First-principles data

K2MnI5 (I4mm), (100) surface, d_slab = 12.5 Å by hybrid DFT (HSE06) -> conduction band minimum below the vacuum level 5.8 eV
PdSnSe4 (C2/m), sheet, 4 layers by r2SCAN+D3(BJ) -> conduction band minimum below the vacuum level 5.1 eV
CaLaAgSe3 (P21/m), (001) surface, d_slab = 17.9 Å by DFT-PBEsol -> conduction band minimum below the vacuum level 4.1 eV
CsAsH (C2/m), (010) surface, d_slab = 14.1 Å by HSEsol -> conduction band minimum below the vacuum level 2.1 eV
Ca2ScBiO6 (P21/c), (010) surface, 11.5 Å film by MS1 -> conduction band minimum below the vacuum level 4.3 eV
ordered Cd0.5Hg0.5S (P-4m2), (100) surface, d_slab = 18.6 Å by DFT (LDA) -> conduction band minimum below the vacuum level 5.2 eV
ScSb5Se6Te3 (Cm), 2D sheet, 1L by r2SCAN+rVV10 (remark: doubtful) -> conduction band minimum below the vacuum level 3.8 eV
RbBrF2 (R-3m), (11-20) surface, 6.8 Å film by DFT-PBEsol -> conduction band minimum below the vacuum level 3.0 eV
NaYSSe (R3m), (11-20) surface, 8.0 Å film by DFT-PBEsol -> conduction band minimum below the vacuum level 2.8 eV
Hg2SiS4 (I-42m), (101) surface, d_slab = 5.0 Å by DFT (LDA) -> conduction band minimum below the vacuum level 4.3 eV
CsAgCdTe2 (I-4m2), (100) surface, d_slab = 6.8 Å by DFT (r2SCAN) -> conduction band minimum below the vacuum level 3.3 eV
Cu2CdSiS2Te2 (Fmm2), (110) surface, d_slab = 5.8 Å by hybrid DFT (HSE06) -> conduction band minimum below the vacuum level 4.2 eV
ZnAlPS (R3m), (11-20) surface, d_slab = 5.7 Å by HISS -> conduction band minimum below the vacuum level 4.2 eV
Pt3SeS5, Sb substituting for Pt (next to 6 S) in a sheet, 1 in 9 by rev-vdW-DF2 (remark: doubtful) -> conduction band minimum below the vacuum level 4.7 eV
NaN3 (R-3m), (10-10) surface, 7.4 Å film by DFT (r2SCAN) -> conduction band minimum below the vacuum level 2.2 eV
CdZn2Te3 (Imm2), (010) surface, d_slab = 19.7 Å by DFT (LDA) -> conduction band minimum below the vacuum level 4.3 eV